DFT results

At the r2SCAN with HSE06 band edges level, interstitial Pd in BaPd(PO4)2 (C2/m) (remark: further charges may be stable) shows an unpaired electron count at charge 0 of 2.

According to r2SCAN with HSE06 band edges, the V_{O} defect in double perovskite Ba2MgWO6 (remark: further charges may be stable) has an unpaired electron count at charge 0 of 2.